Simulation summary

According to GGA-PBEsol, a germanium-for-arsenic substitution (next to 3 Ga and 1 In) in In2GaSbAs2 (space group P3m1) (1 of 8 replaced) has a cell parameter a of 4.270 Å, a c-axis lattice parameter of 10.76 Å, a ⟨dNN⟩ (dopant site, 4-fold coordination) of 2.527 Å and a per-atom volume change ΔV/V0 of -0.619 %.

According to GGA-PBE, a calcium-for-sodium substitution (13-fold site) in Na2BaSi4 (space group Ima2) (1 of 8 replaced) has a cell parameter a of 9.555 Å, a unit cell dimension b of 18.06 Å, a c-axis lattice parameter of 8.504 Å, a ⟨dNN⟩ (dopant site, 13-fold coordination) of 3.559 Å and a per-atom volume change ΔV/V0 of -1.113 %.

At the GGA-PBE level, ordered Ge0.25Si0.75O2 (space group P-4) shows a cell parameter a of 5.019 Å and a c-axis lattice parameter of 7.480 Å.

According to LDA, a manganese-for-cadmium substitution in rock-salt CdS (1 of 16 replaced) has a cell parameter a of 5.321 Å, a ⟨dNN⟩ (dopant site, 6-fold coordination) of 2.550 Å and a per-atom volume change ΔV/V0 of -1.045 %.

At the GGA-PBE level, a slab cut parallel to the (11-20) plane of ordered GaP0.5Sb0.5 (with a thickness of about 8 Å) shows a cell parameter a of 6.836 Å, a unit cell dimension b of 7.156 Å, a mean NN distance of 2.435 Å and a separation of the outermost nuclei along the surface normal of 7.254 Å.

At the GGA-PBE level, Cl substituting for C (site 2 of 2) in Zr2CN (space group P-3m1) (1 in 9) shows a cell parameter a of 3.319 Å, a c-axis lattice parameter of 16.21 Å, a ⟨dNN⟩ (dopant site, 6-fold coordination) of 2.568 Å and a per-atom volume change ΔV/V0 of 2.098 %.

At the GGA-PBEsol level, Ti2TaNbSi8 (space group Cm) shows a cell parameter a of 7.051 Å, a unit cell dimension b of 7.161 Å and a c-axis lattice parameter of 7.001 Å.

At the GGA-PBE level, Ca3Hf3Al2C2 (space group P-4m2) shows a cell parameter a of 4.657 Å and a c-axis lattice parameter of 9.471 Å.

According to GGA-PBE, a two-dimensional structure of HfZrS2Se2 has a cell parameter a of 3.731 Å, a unit cell dimension b of 6.451 Å, a mean NN distance of 2.601 Å, a separation of the outermost nuclei along the surface normal of 3.236 Å and a mean nearest-neighbour (NN) distance of selenium for a coordination number of 3 of 2.693 Å.

According to GGA-PBE, K5RbS6 (space group Amm2) has a cell parameter a of 5.991 Å, a unit cell dimension b of 14.98 Å and a c-axis lattice parameter of 8.609 Å.

According to GGA-PBEsol, a zirconium-for-titanium substitution in Ti2AlC MAX phase (space group P6_3/mmc) (1 of 16 replaced) has a cell parameter a of 3.055 Å, a c-axis lattice parameter of 13.71 Å, a ⟨dNN⟩ (dopant site, 3-fold coordination) of 2.216 Å and a per-atom volume change ΔV/V0 of 1.626 %.

At the PBE+D3(BJ) level, a mercury-for-indium substitution in InGa3Se3S (space group P3m1) (1 of 4 replaced) shows a cell parameter a of 3.816 Å, a c-axis lattice parameter of 15.74 Å, a ⟨dNN⟩ (dopant site, 4-fold coordination) of 2.579 Å and a per-atom volume change ΔV/V0 of -0.964 %.